Simulation summary

At the DFT (r2SCAN) level, orthorhombic MgSiN₂ (Pna2₁, No. 33) shows an electron band mass of 0.37 m_0.
According to r2SCAN shifted to the HSE06 gap, BeInPO₄ (Pna2₁, No. 33) has a zero-frequency electronic refractive index of 1.99, an optical dielectric constant of 3.95, a real part of the complex refractive index at 589 nm of 2.09, an optical birefringence (λ → ∞) of 0.223, a 589 nm birefringence of 0.319 and an Abbe number of 13.
According to DFT (r2SCAN), Sc₅Ge₂Bi₂ (Cmce, No. 64) has a L* (CIELAB colour) of 72, an a* of 1, a b* of 2 and a CIELAB chroma of 2.
According to hybrid DFT (HSE06), RhSBr (C2/m) has a calculated band-gap energy of 1.82 eV.